Task: estimate the r2SCAN meta-GGA result for AlGdO3 perovskite(100) (Pnma).
Answer: γ_surf 1.66 J/m²

Task: estimate the r²SCAN+rVV10 result for orthorhombic Sn5BaS6(010) (Pmn2_1).
Answer: γ_surf 0.30 J/m²

Q: What does r2SCAN meta-GGA give for tetragonal Zn2HgMgS4(102) (I-42m)?
A: The γ_surf is 0.48 J/m².

Q: What does r²SCAN+U give for monoclinic TiNiNa2O4(011) (P2/c)?
A: The γ_surf is 0.96 J/m².

Task: estimate the r2SCAN meta-GGA result for cubic Ca6CSb2O(111) (Fm-3m).
Answer: γ_surf 0.87 J/m²

Task: estimate the r²SCAN+rVV10 result for triclinic Ga2OF4(101) (P-1).
Answer: γ_surf 0.97 J/m²

Task: estimate the r²SCAN+rVV10 result for monoclinic Al2NaKSb8(001) (Pm).
Answer: γ_surf 0.50 J/m²

Q: What does GGA-PBEsol give for hexagonal Mg6B2N(0001) (P-6m2)?
A: The γ_surf is 0.57 J/m².

Q: What does r2SCAN meta-GGA give for rhombohedral Be7SiN6(0001) (R-3m)?
A: The γ_surf is 0.92 J/m².

Task: estimate the r²SCAN+rVV10 result for cubic GeAs4Se8(210) (F-43m).
Answer: γ_surf 0.28 J/m²

Q: What does r2SCAN meta-GGA give for orthorhombic GaZnIr(010) (Fdd2)?
A: The γ_surf is 1.60 J/m².

Task: estimate the r²SCAN+U result for the (140) surface of Bi2MoO6 (Pca21) (remark: perhaps lowered by a distortion).
Answer: γ_surf 0.53 J/m²

Task: estimate the r2SCAN meta-GGA result for triclinic Al10NiMgTl2F36(111) (P-1).
Answer: γ_surf 0.87 J/m²

Task: estimate the r2SCAN meta-GGA result for the (111) surface of CsBaVO4 (P212121).
Answer: γ_surf 0.46 J/m²

Q: What does r2SCAN meta-GGA give for triclinic Th4Sm2LaN7(21-1) (P1)?
A: The γ_surf is 1.15 J/m².

Q: What does r2SCAN meta-GGA give for tetragonal Bi2DyO4Cl(001) (P4/mmm)?
A: The γ_surf is 0.38 J/m².